Q: What does PET-OMat-S (machine-learned potential) give for Ni2Si2Ti [I4/mmm]?
A: The lowest optical phonon frequency at Γ (imaginary shown as negative) is 175.5 cm-1.

Task: estimate the SevenNet-l3i5 (machine-learned potential) result for AuGeZn2 [P63/mmc].
Answer: lowest optical phonon frequency at Γ (imaginary shown as negative) -52.11 cm-1

Q: What does rVV10 give for Sn2ZrF8 [C2/m] (-1.2% biaxial strain in the (001) plane)?
A: The lowest optical phonon frequency at Γ (imaginary shown as negative) is 53.16 cm-1.

Task: estimate the DFT-HSE06 result for YPd2Ga [P63/mmc] (at 9 GPa).
Answer: lowest optical phonon frequency at Γ (imaginary shown as negative) 75.15 cm-1

Q: What does PET-OMat-S (machine-learned potential) give for Ta3W2 [I4/mmm]?
A: The lowest optical phonon frequency at Γ (imaginary shown as negative) is 73.14 cm-1.

Task: estimate the DFT-r2SCAN result for AlRhRu [Cmcm].
Answer: lowest optical phonon frequency at Γ (imaginary shown as negative) -80.08 cm-1

Task: estimate the DFT-r2SCAN result for BaSnSr [F-43m].
Answer: lowest optical phonon frequency at Γ (imaginary shown as negative) 94.69 cm-1, mean κ_lat (T = 300 K) 2.213 W m⁻¹ K⁻¹ and κl,avg (300 K, no isotope scattering) 2.233 W m⁻¹ K⁻¹

Q: What does DFT-r2SCAN give for Hf2NZn [R-3m]?
A: The lowest optical phonon frequency at Γ (imaginary shown as negative) is 112.7 cm-1.